Simulation summary

[r2SCAN] amorphous indium gallium zinc oxide with an atomic ratio of In:Ga:Zn = 3:2:1, O atom (bonded to 1 In and 2 Ga; 2.90 Å from the defect) at an O vacancy (charge +2; the missing O was bonded to 1 In and 2 Ga; nearest metals Ga at 1.7 Å, In at 2.3 Å, Ga at 2.9 Å, Ga at 3.0 Å and In at 3.5 Å) (remark: not checked against measurements; a learned potential made the glass; without the cell's charged background, about 0.2 eV higher per unit of positive charge; with the core hole its sign may differ): initial-state O 1s binding energy relative to the average for oxygen in the defect-free film = 0.05 eV, initial-state O 1s core-level shift (CLS) from the same atom's binding energy in the pristine structure = -0.21 eV
[r2SCAN] Ga-Zn-O in the amorphous phase (Ga:Zn at. ratio 2:1), O atom (bonded to 2 Ga and 1 Zn; 2.78 Å from the defect) at interstitial H (charge -1; as a hydroxyl; nearest metals Ga at 2.3 Å, Zn at 2.4 Å, Ga at 2.5 Å, Ga at 2.5 Å and Zn at 2.7 Å) (remark: such values missed their lab check; a learned potential made the glass; metals trap two of the electrons; includes a lasting rearrangement of the glass): ¹⁷O C_Q = 5.01 MHz, EFG tensor asymmetry = 0.53
[PBEsol on HSE06 geometries] HfO2/SiO2/Si0.5Ge0.5(001) (channel strained to Si), Si dangling bond (backed by one Ge, one O and one Si) with added F (charge 0; 0.2 Å into the amorphous SiO2 from the Si0.5Ge0.5/SiO2 interface at the channel's lower face; nearest its centre are F at 0.8 Å, Si at 0.8 Å and O at 2.0 Å) in a stack (remark: atoms' shifts narrowly missed their lab check; one small model of the interface; the alloy is an ordered stand-in): defect-induced Si 2p BE shift in the initial-state approximation (one atom, 0.8 Å from the defect center) = 0.62 eV, defect-induced O 1s BE shift in the initial-state approximation (one atom, 2.0 Å from the defect center) = 0.10 eV, defect-induced Si 2p BE shift in the initial-state approximation (one atom, 2.7 Å from the defect center) = 0.02 eV, defect-induced Ge 2p BE shift in the initial-state approximation (one atom, 2.8 Å from the defect center) = 0.02 eV, defect-induced Si 2p BE shift in the initial-state approximation (one atom, 3.6 Å from the defect center) = 0.05 eV, defect-induced O 1s BE shift in the initial-state approximation (one atom, 3.7 Å from the defect center) = -0.07 eV
[CCSD(T)//ωB97X-D3(BJ)] e + SnF4(OH2) → H2O + SnF4+ + 2e (dissociative ionization, gas phase) (remark: not checked against measurements): thermochemical threshold E_th(0 K) = 15.05 eV
[RPBE on r2SCAN geometries] Ge atom inserted into amorphous NbN, largest-void insertion with ionic relaxation, mean of the per-site values (remark: the same calculation in r2SCAN missed its lab check; a learned potential made the glass; the glass settled further at some sites; single hops understate the barrier to diffusion): lowest single-hop migration barrier = 1.81 eV, insertion energy at the transition state of the easiest hop, with respect to bulk Ge = 3.14 eV
[r2SCAN molecular dynamics] Cl-terminated Si(111) (initially one Cl per surface Si) with 2.6 Cl atoms per nm² replaced by F, recoil ejection of SiF from the surface, 1.15 nm² cell, 0 K, one simulation of a 7.731 eV kick along the outward normal to the whole SiF unit, which is anchored by 3 Si-Si bonds and whose Si sits 2.06 Å below the top atom: Δr_max of the slab atoms as the ejected SiF comes clear = 0.29 Å
[HSE06+D3(BJ)//r2SCAN+rVV10] a 6-atom Mo cluster on bare β-Si3N4(0001), lowest form found, unreacted with the surface (remark: the same calculation in r2SCAN+rVV10 missed its lab check; the intact adatom is only metastable; the program warned about an electronic state; the surface is metastable, as it has a lower form; the flat form isn't level): per-atom dissociation energy of the supported cluster into isolated adatoms = -0.32 eV
[HSE06] interstitial H in a non-crystalline In-Ga-Zn mixed oxide (In:Ga:Zn = 10:1:1 by moles of metal), 2-In environment, 11-site mean (remark: a learned potential made the glass; not checked against measurements; in r2SCAN it would probably ionise first at some sites): ΔE‡ of the lowest-barrier H hop among metals, defect charge -1 = 0.92 eV
[HSE06 ΔSCF on r2SCAN+rVV10 geometries] hydroxylated hexagonal La2O3(0001) with a surface OH concentration of 10.0 × 10¹⁴ cm⁻², C atom (in C6H17HfN2O; bonded to 3 H and N; one of 2 alike) of the adsorbed product of the step O-Hf(NEtMe)3* + H2O → O-Hf(NEtMe)2(OH)* + HNEtMe (earlier: Hf(NEtMe)4 binds at O-H and loses NEtMe as HNEtMe), coverage 0.83 × 10¹⁴ cm⁻² (remark: its lab check passed, but had no case like this; one of several forms of this termination; the surface is metastable, as it has a lower form; the product may have lower forms; a little less sure, as it converged slowly): C 1s BE (vs. E_vac of the adsorbate-free surface, one-point calibration to experiment) = 289.33 eV
[r2SCAN] Rh (Fm-3m), [221] tensile deformation with full transverse and shear relaxation: true tensile stress σ at ε = 1% = 4.38 GPa, true tensile stress σ at ε = 2.5% = 10.2 GPa, true tensile stress σ at ε = 5% = 17.8 GPa, true tensile stress σ at ε = 7.5% = 22.3 GPa
[ωB97M-V//r2SCAN+rVV10] α-cristobalite SiO2(101) with 4.9 single silanols per nm², reaction O-Cu(hfac)* + H2 → O-CuH* + Hhfac (co-reactant's ligand exchange; following O-H* + Cu(hfac)2 → O-Cu(hfac)* + Hhfac; the grafted Cu is bonded to one O of the surface), 1.63 nm² cell (remark: not checked against measurements): adsorption energy of the reactant before it reacts (negative values mean binding) = -0.25 eV, reaction energy after desorption of the gaseous product, relative to the separated reactants = 1.42 eV, E_rxn with the gaseous product still adsorbed, relative to the separated reactants = 0.96 eV, energy required to desorb the gaseous product = 0.47 eV
[harmonic transition-state theory on r2SCAN+rVV10//rev-vdW-DF2] elementary step Si2H6* → SiH3SiH2* + H* on the Si termination of Mo3Si(110) at 8.9 nm⁻² Cl precoverage, slab area 1.35 × 10⁻¹⁴ cm² per cell (remark: the same calculation in rev-vdW-DF2 missed its lab check on clean surfaces' barriers; the layer rearranges into a higher form than its reference, and a lower one may exist; no saddle, and the path may rise further): lg(k_rev/s⁻¹) at 300 °C, site-normalised, unit coverages = 7.2, log10 of the reactive sticking coefficient at 300 °C, neglecting site blocking by the layer = -11.2
[LDA on r2SCAN+rVV10 geometries] orthorhombic (Pca2_1) ZrO2(001) ferroelectric capacitor with Ti-terminated TiN(111) electrodes at zero bias, 8 cation planes thick, rock-salt TiN strained to fit the film, abrupt single-domain model, polarization counted from cubic fluorite, with 1/2 O added and 1/2 H added for each outermost cation at its top interface, polarized away from the top interface (remark: the same calculation in HSE06 missed its lab check; a band edge is near the Fermi level in r2SCAN+rVV10, so carriers may spill into the film; electrons in the film probably pin an interface's barrier): electron injection barrier at the electrode from which the polarization points away = 0.69 eV, φ_Bn at the interface where P points from the film into the electrode = 0.22 eV, p-type Schottky barrier with polarisation pointing away from the interface = 3.13 eV, p-type Schottky barrier with polarisation pointing towards the interface = 3.60 eV
[r2SCAN+rVV10] short-circuited CoSi2(001)/Hf0.5Zr0.5O2(001)/CoSi2(001) capacitor with a ferroelectric Pca2_1 film and Si-terminated electrodes, 8 cation planes thick, ordered alloy, fluorite-type CoSi2 strained to fit the film, abrupt single-domain model, polarization counted from cubic fluorite, with 1/2 O removed for each outermost cation at its top interface, polarized toward the top interface, planes counted from the interface that the polarization points away from (remark: not checked against measurements; the electrode is strained by up to 5.1%): layer-projected DOS at the Fermi energy, cation layer 1 = 0.054 per eV per cation, layer-projected DOS at the Fermi energy, cation layer 2 = 0.0058 per eV per cation, layer-projected DOS at the Fermi energy, cation layer 3 = 0.00023 per eV per cation, layer-projected DOS at the Fermi energy, cation layer 4 = 2e-05 per eV per cation, layer-projected DOS at the Fermi energy, cation layer 5 = 9e-05 per eV per cation, layer-projected DOS at the Fermi energy, cation layer 6 = 0.0012 per eV per cation
[HSE06] Ge, substitutional tantalum (Ta_Ge), at the measured lattice, charge -1, spin 1, about Td symmetry, nucleus: Ta with 4 Ge at 2.52 Å, part of the defect and with the most spin: net spin within the atom's Voronoi cell = 1.444 electrons, integrated s spin density inside the atomic PAW sphere = 0.252 electrons, net p-electron spin within the atom's projector augmented-wave sphere = -0.002 electrons, integrated d spin density inside the atomic PAW sphere = 1.098 electrons, f component of the site's PAW-sphere spin magnetisation = -0.001 electrons
[HSE06 ΔSCF on r2SCAN+rVV10 geometries] hydroxylated monoclinic ZrO2(-111), with 4.5 bridging OH per nm², surface Zr atom (bonded to 6 O, and to O of the adsorbate; 1.6 Å below the adsorbate-free surface's top heavy atom) beside intact adsorbed CO2, coverage 0.75 per nm² (remark: its lab check passed, but had no case like this; a bond of the surface opens; less sure for a transition metal in a compound): Zr 3d5/2 binding energy shift relative to the substrate peak = 0.09 eV